Computed values

| Formula | Space group | Functional | Volume [A^3/atom] |
|---|---|---|---|
| monoclinic AgBiO2 | #11 | r²SCAN | 17.9 |
| CuAlTe2 | I-42d | r2SCAN+rVV10 | 27.1 |